Computed values

DFT-PBEsol gives Mo diffusion along the (10-13)[1-210] symmetric tilt grain boundary in hcp Ru (remark: the same calculation in r2SCAN missed its lab check) a Q along [1-210] (formation + migration) of 3.49 eV, a Q along [30-3-2] (formation + migration) of 5.11 eV, an activation energy in the easiest direction minus the bulk value of -2.07 eV and an activation energy in the easiest direction minus the bulk value, plus the segregation energy of -2.34 eV.

LDA on rescaled PBEsol geometries predicts that the close-packed B-type step (triangular microfacet) on the (111) surface of cubic Ni in Fm-3m (no reconstruction, monolayer-high, from the (221) vicinal surface with 7.1 Å wide terraces) (remark: such dipoles came out smaller than the few measured ones) has a step-edge dipole p_step per unit cell along the step (positive if the work function drops) of 0.156 D.

HSE06 on r2SCAN geometries predicts that an H atom (neighbours Zn at 1.55 Å (which has 2 O), Zn at 1.88 Å (4 O); nearest O at 2.43 and 2.64 Å) at an O vacancy with one H 2.1 Å away (charge -1; as H on metal; the missing O was bonded to 1 Ga and 3 Zn; the metals nearest to the vacant site are Ga at 1.7 Å, Zn at 1.8 Å, Zn at 2.0 Å, Zn at 2.6 Å and Zn at 2.7 Å) in amorphous InGaZnO4 cooled from the melt at 270 K/ps (remark: such values missed their lab check, which had only other elements; a learned potential made the glass; it may ionize in a larger cell; metals trap two of the electrons, and in HSE06 such forms are almost never as stable as charge +1; includes a lasting rearrangement of the glass) has a C_Q(²H) of 0.095 MHz and an electric-field-gradient (EFG) asymmetry η of 0.02.

r2SCAN with half a core hole predicts that an O atom (of a hydroxyl; neighbours Zn at 2.01 Å (which has 4 O), Zn at 2.01 Å (4 O), Zn at 2.04 Å (4 O); H at 0.977 Å; 0.98 Å from the defect) at interstitial H (charge +1; as a hydroxyl; nearest metals Zn at 2.4 Å, Zn at 2.5 Å, Zn at 2.6 Å, Zn at 2.6 Å and Ga at 2.8 Å) in a-GaZnO (Ga:Zn = 1:5) (remark: such values missed their lab check; a learned potential made the glass) has an O K-edge onset energy relative to that of the same atom in the defect-free cell of 2.41 eV and a shift of the intensity-weighted mean energy of the O K-edge absorption vs. the same atom with the defect absent of 1.18 eV.